DFT results

According to binary-encounter-Bethe (BEB) theory on Hartree-Fock orbitals with an ωB97M-V threshold, gaseous RhI2 (name: rhodium diiodide) (remark: not checked against measurements; Hartree-Fock's electronic state may differ from DFT's; a ground state's spin is unsure) has a peak total electron-impact ionisation cross-section of 14.8 Å² and an electron energy E$_{max}$ at peak ionization cross section of 57 eV.
According to r2SCAN meta-GGA, a Zn atom (bonded to 4 O; 2.78 Å from the defect) at interstitial H (charge -1; as a hydroxyl; nearest metals Ga at 2.4 Å, Zn at 2.8 Å, In at 2.9 Å, Ga at 3.0 Å and Ga at 3.2 Å) in low-density a-InGaZnO$_4$ model with ρ = 5.24 g·cm⁻³ (remark: such values missed their lab check; a learned potential made the glass; it may ionize in a larger cell; metals trap two of the electrons, and in HSE06 such forms are almost never as stable as charge +1; includes a lasting rearrangement of the glass) has a ⁶⁷Zn quadrupole coupling constant (C_Q) of -32.9 MHz and an EFG asymmetry parameter η of 0.44.
At the HSE06-D3//r2SCAN+rVV10 level, SiMe3(OEt) adsorbed on hydroxylated monoclinic HfO2(-111), with 2.3 terminal OH and 2.3 bridging OH per nm² (coverage 0.76 per nm², intact) (remark: not checked against measurements) shows a binding energy to the surface (negative if bound) of -1.33 eV.
According to HSE06 hybrid DFT, N$_{O}$ in anatase TiO$_2$ [I4$_1$/amd] (charge 0, spin 1/2, about C2v symmetry, nucleus: Ti with 5 O at 1.92 to 2.00 Å and 1 N at 1.98 Å, 1.98 Å from the atom with the most spin, mean of 2 alike) (remark: this charge is never the stable one) has a ⁴⁷Ti isotropic hyperfine coupling constant of 4.11 MHz, an anisotropic HFCC b(⁴⁷Ti) in A∥ = A$_{iso}$ + 2b of 0.21 MHz, a ⁴⁷Ti quadrupolar coupling constant of 14.5 MHz, an EFG asymmetry parameter η of 0.86, a Voronoi spin population of the atom of -0.019 electrons and a s-orbital spin population in the atom's PAW sphere of -0.002 electrons.
According to rev-vdW-DF2, cyclo[CCCH$_2$CHCHCCH$_2$CH]_ad + O_ad → cyclo[CCCH$_2$CHCHCCHCH]_ad + OH_ad on the (111) surface of Rh (remark: this method missed its lab check) has an activation barrier with respect to the separately adsorbed reactants of 1.17 eV.
According to HSE06 on r2SCAN geometries, a Zn atom (bonded to 5 O; to 4 O without the defect; 3.50 Å from the defect) at an O vacancy (charge 0; the missing O was bonded to 4 In; nearest metals In at 1.9 Å, In at 2.2 Å, In at 2.6 Å, In at 2.7 Å and Zn at 3.2 Å) in amorphous In-Ga-Zn oxide (In:Ga:Zn = 2:1:1) (remark: such values missed their lab check; a learned potential made the glass; the sign means little, as η is near 1) has a ⁶⁷Zn quadrupole coupling constant (C_Q) of -27.2 MHz.
At the r2SCAN ΔSCF on r2SCAN+rVV10 geometries level, an O atom (in C10H14IrO4; bonded to C and Ir; one of 4 alike) of the adsorbed product of the step Si-H* + Ir(acac)3 → Si-Ir(acac)2* + Hacac on Si(100)-(2×1) with the dangling bond of every dimer atom saturated by one H (coverage 0.85 per nm²) (remark: not checked against measurements; the product may have lower forms; less sure, as electrons probably drifted into a level that the hole pulls down) shows a core-level O 1s binding-energy shift (relative to O bonded to C and Ir in gaseous Ir(acac)3) of -0.10 eV and a final-state (screening) part of the O 1s shift (relative to O bonded to C and Ir in gaseous Ir(acac)3) of -1.23 eV.
According to PBE0-D3(BJ)//ωB97X-D3(BJ), the electron-induced ion-pair dissociation of gaseous CH$_3$OO into CH$_3$⁺ and O$_2$⁻ (parent molecule: methylperoxyl radical) (remark: not checked against measurements) has a thermochemical threshold E$_{th}$(0 K) of 10.98 eV.